First-principles data

Within a dielectric-dependent hybrid+SOC, KTaO3/La0.5Y0.5Al0.25Sc0.75O3 on KTaO3(001) is found to have an E_v(KTaO3) - E_v(La0.5Y0.5Al0.25Sc0.75O3) of -0.0677 eV, a calculated band gap E_g of KTaO3 of 3.77 eV and a calculated band gap E_g of La0.5Y0.5Al0.25Sc0.75O3 of 6.37 eV.

Within a dielectric-dependent hybrid+SOC, the SrTi0.5Sn0.5O3/strontium stannate heterojunction on Ba0.5Pb0.5TiO3(001) is found to have an E_v(SrTi0.5Sn0.5O3) - E_v(SrSnO3) of 0.432 eV, a calculated band gap E_g of SrTi0.5Sn0.5O3 of 5.22 eV and a calculated band gap E_g of SrSnO3 of 4.49 eV.

Within a dielectric-dependent hybrid+SOC, the β-Ga1.75Al0.25O3/β-Ga0.5Al1.5O3 heterojunction on β-AlGaO3(010) (remark: this method failed a lab check: barrier for holes) is found to have an E_v(β-Ga1.75Al0.25O3) - E_v(β-Ga0.5Al1.5O3) of 0.173 eV.

Within a dielectric-dependent hybrid+SOC, the Pb0.5Sr0.5GeO3/calcium stannate heterojunction on NdGaO3(001) is found to have an E_v(Pb0.5Sr0.5GeO3) - E_v(CaSnO3) of 1.40 eV, a calculated band gap E_g of Pb0.5Sr0.5GeO3 of 1.21 eV and a calculated band gap E_g of CaSnO3 of 5.32 eV.

Within a dielectric-dependent hybrid+SOC, the sodium tantalate/calcium titanate heterojunction on CaTiO3(001) is found to have an E_v(NaTaO3) - E_v(CaTiO3) of -0.446 eV, a calculated band gap E_g of NaTaO3 of 4.49 eV and a calculated band gap E_g of CaTiO3 of 3.92 eV.

the indium phosphide/Mg0.375Cd0.625S heterojunction on InP(110) was studied in HSE06+SOC, where its E_v(InP) - E_v(Mg0.375Cd0.625S) equals 1.22 eV, its calculated band gap E_g of InP equals 1.38 eV and its calculated band gap E_g of Mg0.375Cd0.625S equals 2.69 eV.

Within a dielectric-dependent hybrid+SOC, the β-Ga1.75Al0.25O3/β-Ga0.5Al1.5O3 heterojunction on β-Al1.25Ga0.75O3(−201) (remark: this method failed a lab check: barrier for holes) is found to have an E_v(β-Ga1.75Al0.25O3) - E_v(β-Ga0.5Al1.5O3) of 0.381 eV.

Within HSE06+SOC, the Ga0.375Al0.625N/Al0.75In0.25N heterojunction on GaN(0001) (remark: this method failed a lab check: barrier for holes) is found to have an E_v(Ga0.375Al0.625N) - E_v(Al0.75In0.25N) of -0.121 eV.